{"formula": "clean (0001) surface of ruthenium", "case": "I atom (bonded to 3 Ru of the surface) of reacted EtI (split into C2H5 (on Ru) and I (on Ru)), at a coverage of 0.99/nm²", "xc": "r²SCAN on r²SCAN+rVV10 geometries", "remark": "other products may be lower", "Bader charge on I in the ground state [e]": -0.20, "Q_Bader of I (final state, incl. core-hole charge) [e]": 0.05, "Bader electron gain ΔN of the adsorbate in response to core ionization (overestimates the transferred charge)": 0.77}
{"formula": "α-cristobalite SiO2(101) with 4.9 single silanols per nm²", "case": "reaction O-AlMe2* + H2O + H2O → O-AlMe(OH)* + CH4 + H2O (co-reactant's ligand exchange; following O-H* + AlMe3 → O-AlMe2* + CH4; the grafted Al is bonded to one O and one OH of the surface), 1.63 nm² cell", "xc": "transition-state theory on ωB97M-V//r²SCAN+rVV10", "remark": "r2SCAN+rVV10 missed its lab check on barriers; other bonds change too", "log10 of the rate constant in s⁻¹ from the adsorbed state at 100 °C": 4.0, "log10 of the rate constant in s⁻¹ from the adsorbed state at 200 °C": 5.9, "log10 of the rate constant in s⁻¹ from the adsorbed state at 300 °C": 7.1, "log10 of the rate constant in s⁻¹ from the adsorbed state at 400 °C": 8.0}
{"formula": "low-density amorphous structure of InGaZnO₄ at 4.75 grams per cubic centimetre", "case": "O atom (bonded to 1 In and 2 Zn; 3.49 Å from the defect) at an O vacancy (charge 0; the missing O was bonded to 1 In and 2 Zn; nearest metals In at 2.0 Å, Zn at 2.2 Å, Zn at 2.6 Å, Ga at 3.1 Å and Ga at 3.3 Å)", "xc": "DFT (r2SCAN)", "remark": "not checked against measurements; a learned potential made the glass; includes a lasting rearrangement of the glass; with the core hole its sign may differ", "initial-state O 1s core-level binding energy shift relative to the O average in the defect-free film [eV]": 0.03, "O 1s BE shift (initial state only, same atom, defective minus pristine) [eV]": 0.08}
{"formula": "anion-substituted WZ AlN ([As] = 8.33% of anions)", "case": "Al₄₈N₄₄As₄ cell at its equilibrium lattice parameters", "xc": "hybrid DFT (HSE06)", "piezoelectrically stiffened longitudinal sound velocity along the c axis [km/s]": 10.56}